| Formula | Symmetry | Method | Result |
|---|---|---|---|
| TaVO4 | P2_1/c | r2SCAN+rVV10 | density 7.45 g/cm³; energy relative to the most stable decomposition products 9 meV per atom; cohesive energy of the solid 7.09 eV atom⁻¹ |
| Mn4Ni2RuPd | I4/mmm | DFT (r2SCAN) | enthalpy of formation -0.24 eV atom⁻¹ |